MgFe2O3 (space group C2/m, monoclinic); r²SCAN; heat of formation: -1.87 eV/atom
Pd2AgSb (space group P4/mmm, tetragonal); HSE06; heat of formation: -0.41 eV/atom
HgGaTe2 (space group I4/mcm, tetragonal); PET-MAD-S 1.6 (machine-learned potential); heat of formation: -0.17 eV/atom
FeCo2Pd (space group P4/mmm, tetragonal); GGA-PBEsol; heat of formation: 0.04 eV/atom